We ran transition-state theory on r2SCAN+rVV10 on the reaction Si-Si + H2 → Si-H + H-Si of one molecule with one Si-Si bond in a-Si:H (10% H, H12Si108 cell) (for a typical Si–Si bond of 2.36 Å, with 4 Si neighbors on the attacked atom and 4 on the leaving atom, whose other bonds make angles of 88°, 102° and 111° with this bond) (remark: not checked against measurements; a learned potential made the glass; other bonds change too; no tunnelling or back reaction) and found that its log10 of the attempt frequency in s⁻¹ at 25 °C, including the zero-point energy factor is 13.6, its decadic logarithm of the rate coefficient in s⁻¹ for a molecule in the site neighbouring the bond at 400 °C is 1.0, its log10 of the attempt frequency in s⁻¹ at 400 °C, including the zero-point energy factor is 12.6, its decadic logarithm of the rate coefficient in s⁻¹ for a molecule in the site neighbouring the bond at 900 °C is 5.6 and its log10 of the attempt frequency in s⁻¹ at 900 °C, including the zero-point energy factor is 12.3. We ran transition-state theory on r2SCAN+rVV10 on the reaction Si-Si + NH3 → Si-NH2 + H-Si of one molecule with one Si-Si bond in amorphous Si44O66 cell representing SiOₓ at x = 1.5 (at one 2.36 Å bond picked for a low product, with the attacked Si bonded to 2 O and 2 Si, and the leaving Si to 2 O and 2 Si at angles of 97°, 115° and 117° to the bond) (remark: not checked against measurements; the glass is a bond-switching model; other bonds change too; no tunnelling or back reaction) and found that its log10 of the attempt frequency in s⁻¹ at 25 °C, including the zero-point energy factor is 14.8, its decadic logarithm of the rate coefficient in s⁻¹ for a molecule in the site neighbouring the bond at 400 °C is -13.0, its log10(r/s⁻¹) for the per-bond rate r at 400 °C and an equilibrium gas pressure of 1 bar is -16.0, its log10 of the attempt frequency in s⁻¹ at 400 °C, including the zero-point energy factor is 13.5, its decadic logarithm of the rate coefficient in s⁻¹ for a molecule in the site neighbouring the bond at 900 °C is -2.1 and its log10(r/s⁻¹) for the per-bond rate r at 900 °C and an equilibrium gas pressure of 1 bar is -6.9. When the reaction Si-O + NH3 → Si-NH2 + H-O of one molecule with one Si-O bond in amorphous Si40O70 cell representing SiOₓ at x = 1.75 (attack on the Si of an SiO4 unit at one 1.63 Å bond chosen for a low saddle point, leaving O shared by 2 Si with a bridging angle of 137°) is calculated with transition-state theory on r2SCAN+rVV10 (remark: not checked against measurements; the glass is a bond-switching model; no tunnelling or back reaction), the log10 of the attempt frequency in s⁻¹ at 25 °C, including the zero-point energy factor is 15.1, the decadic logarithm of the rate coefficient in s⁻¹ for a molecule in the site neighbouring the bond at 400 °C is 6.2, the log10(r/s⁻¹) for the per-bond rate r at 400 °C and an equilibrium gas pressure of 1 bar is 2.2, the log10 of the attempt frequency in s⁻¹ at 400 °C, including the zero-point energy factor is 13.8, the decadic logarithm of the rate coefficient in s⁻¹ for a molecule in the site neighbouring the bond at 900 °C is 9.1 and the log10(r/s⁻¹) for the per-bond rate r at 900 °C and an equilibrium gas pressure of 1 bar is 3.7. When the reaction Si-CH3 + HF → Si-F + CH4 of one molecule with one Si-CH3 bond in porous organosilicate glass (SiCOH) with two methyl groups to three Si (modelled as Si27C18O45H54) (at one 1.84 Å bond picked as typical, with the attacked Si bonded to 3 O and 1 C, and the leaving C to 3 H and 1 Si at angles of 111°, 111° and 111° to the bond) is calculated with transition-state theory on r2SCAN+rVV10 (remark: not checked against measurements; the glass is a bond-switching model; no tunnelling or back reaction), the log10 of the attempt frequency in s⁻¹ at 900 °C, including the zero-point energy factor is 12.9. When the reaction Si-O + H2 → Si-H + H-O of one molecule with one Si-O bond in amorphous SiOCN with 11% H (modelled as Si40O40N18C10H14) (at one 1.68 Å bond picked for a low transition state, with the attacked Si bonded to 2 O, 1 N and 1 C, and the leaving O to 2 Si at an angle of 153° to the bond) is calculated with transition-state theory on r2SCAN+rVV10 (remark: not checked against measurements; the glass is a bond-switching model; no tunnelling or back reaction), the log10 of the attempt frequency in s⁻¹ at 25 °C, including the zero-point energy factor is 11.2, the decadic logarithm of the rate coefficient in s⁻¹ for a molecule in the site neighbouring the bond at 400 °C is -2.6, the log10(r/s⁻¹) for the per-bond rate r at 400 °C and an equilibrium gas pressure of 1 bar is -6.6, the log10 of the attempt frequency in s⁻¹ at 400 °C, including the zero-point energy factor is 11.1, the decadic logarithm of the rate coefficient in s⁻¹ for a molecule in the site neighbouring the bond at 900 °C is 3.0 and the log10(r/s⁻¹) for the per-bond rate r at 900 °C and an equilibrium gas pressure of 1 bar is -1.0. We ran transition-state theory on r2SCAN+rVV10 on the reaction Si-O + H2 → Si-H + H-O of one molecule with one Si-O bond in Si2N2O glass (single typical site: bond length 1.6 Å, Si under attack with 3 O and 1 N neighbors, departing O with 2 Si neighbors and a bond angle of 145°) (remark: not checked against measurements; a learned potential made the glass; other bonds change too; the attacked bond doesn't fully break; no tunnelling or back reaction) and found that its log10 of the attempt frequency in s⁻¹ at 25 °C, including the zero-point energy factor is 11.0, its decadic logarithm of the rate coefficient in s⁻¹ for a molecule in the site neighbouring the bond at 400 °C is -11.3, its log10(r/s⁻¹) for the per-bond rate r at 400 °C and an equilibrium gas pressure of 1 bar is -16.2, its log10 of the attempt frequency in s⁻¹ at 400 °C, including the zero-point energy factor is 11.2, its decadic logarithm of the rate coefficient in s⁻¹ for a molecule in the site neighbouring the bond at 900 °C is -1.8 and its log10(r/s⁻¹) for the per-bond rate r at 900 °C and an equilibrium gas pressure of 1 bar is -6.6. When the reaction P-O + HF → P-F + H-O of one molecule with one P-O bond in Si32P4O74 model of phosphosilicate glass with one phosphorus atom per eight silicon atoms (at one 1.58 Å bond chosen for a low-energy saddle point, where the P under attack has 4 O neighbours and the leaving O has 1 P and 1 Si, its other bond lying at 137° to this one) is calculated with transition-state theory on r2SCAN+rVV10 (remark: not checked against measurements; the glass is a bond-switching model; other bonds change too; the highest of 2 saddles; the H passes by way of another atom; a higher saddle may lie on the way; no tunnelling or back reaction), the log10 of the attempt frequency in s⁻¹ at 900 °C, including the zero-point energy factor is 11.8. We ran transition-state theory on r2SCAN+rVV10 on the reaction Si-CH3 + H2 → Si-H + CH4 of one molecule with one Si-CH3 bond in amorphous Si36N22C28H54 (SiCN:H, [H] = 39 at.%) (scissile bond of 1.86 Å chosen to give a low-energy transition structure, attacked Si center bearing 3 N and 1 C, departing C bearing 3 H and 1 Si, angled 109°, 112° and 113° from that bond) (remark: not checked against measurements; the glass is a bond-switching model; other bonds change too; no tunnelling or back reaction) and found that its log10 of the attempt frequency in s⁻¹ at 900 °C, including the zero-point energy factor is 8.5. We ran transition-state theory on r2SCAN+rVV10 on the reaction C=C + H2O → C(OH)-CH of one molecule with one C=C bond in hydrogenated amorphous carbon (a-C:H, 36 at.% H, C96H54 cell) (at one 1.37 Å bond picked for a low product, with the attacked C bonded to 1 H and 2 C, and the double bond's other C to 3 C at angles of 108° and 127° to the bond) (remark: not checked against measurements; the glass is a bond-switching model; no tunnelling or back reaction) and found that its log10 of the attempt frequency in s⁻¹ at 900 °C, including the zero-point energy factor is 9.3. When the reaction Si-O + HF → Si-F + H-O of one molecule with one Si-O bond in organosilicate glass (SiCOH) with 25% of its bridges as Si-CH2-Si (Si32C16O48H32 model) (at a typical Si–O–Si linkage of 144°, breaking bond 1.63 Å, target Si bonded to 4 O, leaving O to 2 Si) is calculated with transition-state theory on r2SCAN+rVV10 (remark: not checked against measurements; the glass is a bond-switching model; the highest of 2 saddles; rough, as the saddle's unstable mode wasn't resolved; no tunnelling or back reaction), the log10 of the attempt frequency in s⁻¹ at 25 °C, including the zero-point energy factor is 11.1, the decadic logarithm of the rate coefficient in s⁻¹ for a molecule in the site neighbouring the bond at 400 °C is -0.2, the log10(r/s⁻¹) for the per-bond rate r at 400 °C and an equilibrium gas pressure of 1 bar is -3.2, the log10 of the attempt frequency in s⁻¹ at 400 °C, including the zero-point energy factor is 11.3, the decadic logarithm of the rate coefficient in s⁻¹ for a molecule in the site neighbouring the bond at 900 °C is 4.7 and the log10(r/s⁻¹) for the per-bond rate r at 900 °C and an equilibrium gas pressure of 1 bar is 0.4. We ran transition-state theory on r2SCAN+rVV10 on the reaction B-O + H2O → B-OH + H-O of one molecule with one B-O bond in borophosphosilicate glass (Si28B6P4O75, B:P:Si = 3:2:14) (at a single typical bond 1.35 Å long, where the attacked boron has 3 B–O bonds and the leaving oxygen has 1 O–B and 1 O–Si bonds 142° apart) (remark: not checked against measurements; the glass is a bond-switching model; no tunnelling or back reaction) and found that its log10 of the attempt frequency in s⁻¹ at 25 °C, including the zero-point energy factor is 13.4, its decadic logarithm of the rate coefficient in s⁻¹ for a molecule in the site neighbouring the bond at 400 °C is 2.7, its log10(r/s⁻¹) for the per-bond rate r at 400 °C and an equilibrium gas pressure of 1 bar is -0.5, its log10 of the attempt frequency in s⁻¹ at 400 °C, including the zero-point energy factor is 12.3, its decadic logarithm of the rate coefficient in s⁻¹ for a molecule in the site neighbouring the bond at 900 °C is 6.5 and its log10(r/s⁻¹) for the per-bond rate r at 900 °C and an equilibrium gas pressure of 1 bar is 1.8. When the reaction Si-C + HF → Si-F + H-C of one molecule with one Si-C bond in amorphous Si46N32C26H28 (SiCN:H, [H] = 21 at.%) (Si–C 1.91 Å, one bond taken as typical, target Si linked to 2 N and 2 C, outgoing C linked to 4 Si at 98°/118°/137° to the bond) is calculated with transition-state theory on r2SCAN+rVV10 (remark: not checked against measurements; the glass is a bond-switching model; no tunnelling or back reaction), the log10 of the attempt frequency in s⁻¹ at 25 °C, including the zero-point energy factor is 13.8, the log10 of the attempt frequency in s⁻¹ at 400 °C, including the zero-point energy factor is 13.1 and the log10 of the attempt frequency in s⁻¹ at 900 °C, including the zero-point energy factor is 12.8. When the reaction Si-O + HCl → Si-Cl + H-O of one molecule with one Si-O bond in amorphous Si36F8O68 representing fluorosilicate glass (SiOF) with 7 at.% F (single typical site: bond length 1.6 Å, Si under attack with 3 O and 1 F neighbors, departing O with 2 Si neighbors and a bond angle of 136°) is calculated with transition-state theory on r2SCAN+rVV10 (remark: not checked against measurements; the glass is a bond-switching model; the highest of 2 saddles; no tunnelling or back reaction), the log10 of the attempt frequency in s⁻¹ at 900 °C, including the zero-point energy factor is 12.6. When the reaction Si-O + H2O → Si-OH + H-O of one molecule with one Si-O bond in Zn2SiO4 glass (single typical site, bond length 1.66 Å, target Si coordination: 4 O, leaving O coordination: 2 Si and 1 Zn, angles to the bond at O: 120°, 121°) is calculated with transition-state theory on r2SCAN+rVV10 (remark: not checked against measurements; a learned potential made the glass; other bonds change too; the highest of 2 saddles; includes the molecule's move from another atom, where it may react more easily; rough, as the saddle's unstable mode wasn't resolved; no tunnelling or back reaction), the log10 of the attempt frequency in s⁻¹ at 25 °C, including the zero-point energy factor is 12.9, the log10 of the attempt frequency in s⁻¹ at 400 °C, including the zero-point energy factor is 12.7 and the log10 of the attempt frequency in s⁻¹ at 900 °C, including the zero-point energy factor is 12.6. When the reaction Si-O + H2O → Si-OH + H-O of one molecule with one Si-O bond in Si4O5N2 glass (site selected for a low-energy activated complex, Si–O distance 1.65 Å, first shell of 2 O and 2 N for the attacked Si and 2 Si for the leaving O, Si–O–Si = 91°) is calculated with transition-state theory on r2SCAN+rVV10 (remark: not checked against measurements; a learned potential made the glass; the highest of 2 saddles; no tunnelling or back reaction), the log10 of the attempt frequency in s⁻¹ at 900 °C, including the zero-point energy factor is 13.4. We ran transition-state theory on r2SCAN+rVV10 on the reaction Si-CH3 + HF → Si-F + CH4 of one molecule with one Si-CH3 bond in organosilicate glass (SiCOH) with one methyl group to three Si (modelled as Si30C10O55H30) (at one 1.83 Å bond picked as typical, with the attacked Si bonded to 3 O and 1 C, and the leaving C to 3 H and 1 Si at angles of 110°, 111° and 112° to the bond) (remark: not checked against measurements; the glass is a bond-switching model; no tunnelling or back reaction) and found that its log10 of the attempt frequency in s⁻¹ at 25 °C, including the zero-point energy factor is 13.4, its decadic logarithm of the rate coefficient in s⁻¹ for a molecule in the site neighbouring the bond at 400 °C is -1.3, its log10(r/s⁻¹) for the per-bond rate r at 400 °C and an equilibrium gas pressure of 1 bar is -4.7, its log10 of the attempt frequency in s⁻¹ at 400 °C, including the zero-point energy factor is 12.5, its decadic logarithm of the rate coefficient in s⁻¹ for a molecule in the site neighbouring the bond at 900 °C is 4.3 and its log10(r/s⁻¹) for the per-bond rate r at 900 °C and an equilibrium gas pressure of 1 bar is -0.3.